Computed values

Task: estimate the r2SCAN meta-GGA result for In3La3Pb2Rh in #189.
Answer: Vzz(La) -2.29 ×10²¹ V/m², lanthanum electric field gradient (EFG) asymmetry parameter 0.73, La quadrupolar coupling constant CQ (absolute value) 11.4 MHz, highest ν_NQR(La) 2.30 MHz, Vzz(Rh) 1.63 ×10²¹ V/m² and rhodium electric field gradient (EFG) asymmetry parameter 0.00